First-principles data

MACE-MPA-0+D3(BJ) (machine-learned potential) predicts that InLiSe2 [P-4m2] has a formation energy of -0.88 eV/atom.
PET-OMat-S (machine-learned potential) predicts that hexagonal Laves phase Fe2Ti has a formation energy of -0.29 eV/atom. In the lab, it shows a formation enthalpy of -87.446 kJ/mol (298 K).